DFT results

With SG4, we obtain for CaLaPTe [R3m] an elastic constant C13 of 38.32 GPa, an elastic constant C33 of 82.36 GPa, an elastic constant C44 of 41.10 GPa, a Poisson's ratio (Hill average) of 0.252, a longitudinal speed of sound in a polycrystal of 4.501 km/s and a transverse speed of sound in a polycrystal of 2.593 km/s.
Calculations on NaRhS2 [R-3m] with DFT (PBEsol) yield an elastic constant C13 of 44.24 GPa, an elastic constant C33 of 78.98 GPa, an elastic constant C44 of 28.92 GPa, a Poisson's ratio (Hill average) of 0.286, a longitudinal speed of sound in a polycrystal of 5.146 km/s and a transverse speed of sound in a polycrystal of 2.819 km/s.
With r2SCAN meta-GGA, we obtain for MnFeSi2 [P4/mmm] an elastic constant C13 of 180.9 GPa, an elastic constant C33 of 437.4 GPa, an elastic constant C44 of 141.8 GPa, a Poisson's ratio (Hill average) of 0.281, a longitudinal speed of sound in a polycrystal of 8.164 km/s and a transverse speed of sound in a polycrystal of 4.503 km/s.
Calculations on CrNi5Cu2 [I4/mmm] with DFT (PBEsol) yield an elastic constant C13 of 182.3 GPa, an elastic constant C33 of 276.8 GPa, an elastic constant C44 of 135.9 GPa, a largest spin moment on one atom of 1.068 μB, a Poisson's ratio (Hill average) of 0.306 and a longitudinal speed of sound in a polycrystal of 6.125 km/s.
With r2SCAN+D3(BJ), we obtain for Sn2TeS6 [P-31m] an elastic constant C13 of 11.32 GPa, an elastic constant C33 of 28.33 GPa, an elastic constant C44 of 8.65 GPa and a Poisson's ratio (Hill average) of 0.257.
With DFT (PBEsol), we obtain for PbSrSTe [R3m] an elastic constant C13 of 34.84 GPa, an elastic constant C33 of 66.75 GPa, an elastic constant C44 of 37.11 GPa, a Poisson's ratio (Hill average) of 0.270, a longitudinal speed of sound in a polycrystal of 3.561 km/s and a transverse speed of sound in a polycrystal of 2.000 km/s.
With rev-vdW-DF2, we obtain for Sc2S2Se [R-3m] an elastic constant C13 of 12.73 GPa, an elastic constant C33 of 43.78 GPa, an elastic constant C44 of 10.01 GPa and a Poisson's ratio (Hill average) of 0.257.
Calculations on EuCu [P63/mmc] with r2SCAN meta-GGA yield an elastic constant C13 of 12.40 GPa, an elastic constant C33 of 34.95 GPa, an elastic constant C44 of 11.11 GPa, a largest spin moment on one atom of 6.996 μB, a Poisson's ratio (Hill average) of 0.281 and a longitudinal speed of sound in a polycrystal of 2.665 km/s.
Calculations on K2Na2PoSe [P4/nmm] with DFT-LDA yield an elastic constant C13 of 17.53 GPa, an elastic constant C33 of 36.34 GPa, an elastic constant C44 of 10.47 GPa, a Poisson's ratio (Hill average) of 0.284, a longitudinal speed of sound in a polycrystal of 3.187 km/s and a transverse speed of sound in a polycrystal of 1.749 km/s.
Calculations on RbLaSe2 [R-3m] (using the RbLaS2 cell parameters) with PBEsol+D3 yield an elastic constant C13 of 40.38 GPa, an elastic constant C33 of 75.62 GPa, an elastic constant C44 of 33.73 GPa, a Poisson's ratio (Hill average) of 0.299, a longitudinal speed of sound in a polycrystal of 4.002 km/s and a transverse speed of sound in a polycrystal of 2.142 km/s.
Calculations on FeIr4Mg3 [P4/mmm] with HSE06 hybrid DFT yield an elastic constant C13 of 129.6 GPa, an elastic constant C33 of 266.6 GPa, an elastic constant C44 of 116.8 GPa, a largest spin moment on one atom of 3.703 μB, a Poisson's ratio (Hill average) of 0.274 and a longitudinal speed of sound in a polycrystal of 4.853 km/s.
With r2SCAN meta-GGA, we obtain for W2CrMn3 [R-3m] (remark: doubtful) an elastic constant C13 of 99.91 GPa, an elastic constant C33 of 409.2 GPa, an elastic constant C44 of 122.0 GPa, a largest spin moment on one atom of 2.248 μB, a Poisson's ratio (Hill average) of 0.207 and a longitudinal speed of sound in a polycrystal of 5.439 km/s.
Calculations on Cd5OSe4 [I-4m2] with r2SCAN meta-GGA yield an elastic constant C13 of 52.60 GPa, an elastic constant C33 of 59.96 GPa, an elastic constant C44 of 18.51 GPa, a Poisson's ratio (Hill average) of 0.385, a longitudinal speed of sound in a polycrystal of 3.685 km/s and a transverse speed of sound in a polycrystal of 1.593 km/s.
Calculations on Mg2CuAlSe4 [I-42m] with vdW-DF yield an elastic constant C13 of 39.66 GPa, an elastic constant C33 of 62.07 GPa, an elastic constant C44 of 26.92 GPa, a Poisson's ratio (Hill average) of 0.321, a longitudinal speed of sound in a polycrystal of 4.470 km/s and a transverse speed of sound in a polycrystal of 2.296 km/s.
Calculations on CrVMoN3 [P3m1] with DFT (PBEsol) (remark: doubtful) yield an elastic constant C13 of 232.6 GPa, an elastic constant C33 of 450.1 GPa, an elastic constant C44 of 154.6 GPa, a largest spin moment on one atom of 1.768 μB, a Poisson's ratio (Hill average) of 0.303 and a longitudinal speed of sound in a polycrystal of 8.216 km/s.
Calculations on ScSiTe3 [P-31m] with r2SCAN+D3(BJ) yield an elastic constant C13 of 9.53 GPa, an elastic constant C33 of 28.07 GPa, an elastic constant C44 of 9.70 GPa and a Poisson's ratio (Hill average) of 0.227.
Calculations on Ti2Ir2Co2MgGa [P-4m2] with r2SCAN meta-GGA yield an elastic constant C13 of 147.2 GPa, an elastic constant C33 of 246.8 GPa, an elastic constant C44 of 114.5 GPa, a largest spin moment on one atom of 1.138 μB, a Poisson's ratio (Hill average) of 0.302 and a longitudinal speed of sound in a polycrystal of 5.288 km/s.
With r2SCAN meta-GGA, we obtain for Ta4ZrFe5 [P4/mmm] (at a pressure of 6 GPa) an elastic constant C13 of 146.7 GPa, an elastic constant C33 of 355.5 GPa, an elastic constant C44 of 76.53 GPa, a largest spin moment on one atom of 1.488 μB, a Poisson's ratio (Hill average) of 0.323 and a longitudinal speed of sound in a polycrystal of 5.116 km/s.
With DFT (PBEsol), we obtain for NaLi2Rh3O6 [R-3] an elastic constant C13 of 50.73 GPa, an elastic constant C33 of 221.6 GPa, an elastic constant C44 of 16.10 GPa and a Poisson's ratio (Hill average) of 0.343.
With DFT-LDA, we obtain for Fe2PtB2 [P4/mbm] an elastic constant C13 of 244.8 GPa, an elastic constant C33 of 333.5 GPa, an elastic constant C44 of 154.6 GPa, a largest spin moment on one atom of 1.518 μB, a magnetocrystalline anisotropy (positive for an easy axis) of -0.158 meV/atom and a magnetocrystalline anisotropy per volume (positive for an easy axis) of -2.729 MJ/m³.
Calculations on MnRh5Cu2 [I4/mmm] with DFT (PBEsol) yield an elastic constant C13 of 183.8 GPa, an elastic constant C33 of 302.3 GPa, an elastic constant C44 of 157.4 GPa, a largest spin moment on one atom of 2.377 μB, a Poisson's ratio (Hill average) of 0.281 and a longitudinal speed of sound in a polycrystal of 5.906 km/s.
Calculations on Hg2SiS4 [I-42m] with r2SCAN meta-GGA yield an elastic constant C13 of 34.16 GPa, an elastic constant C33 of 52.79 GPa, an elastic constant C44 of 22.86 GPa, a Poisson's ratio (Hill average) of 0.330, a longitudinal speed of sound in a polycrystal of 3.231 km/s and a transverse speed of sound in a polycrystal of 1.628 km/s.
Calculations on V2PdAu [P4/mmm] with DFT (PBEsol) yield an elastic constant C13 of 159.1 GPa, an elastic constant C33 of 322.0 GPa, an elastic constant C44 of 130.4 GPa, a Poisson's ratio (Hill average) of 0.300, a longitudinal speed of sound in a polycrystal of 5.408 km/s and a transverse speed of sound in a polycrystal of 2.891 km/s.
Calculations on Gd4BiSbN4 [P4/mmm] (using the Gd4BiSbO4 cell parameters) with DFT (PBEsol) yield an elastic constant C13 of 44.95 GPa, an elastic constant C33 of 51.18 GPa, an elastic constant C44 of 19.26 GPa, a largest spin moment on one atom of 6.698 μB, a Poisson's ratio (Hill average) of 0.336 and a longitudinal speed of sound in a polycrystal of 3.070 km/s.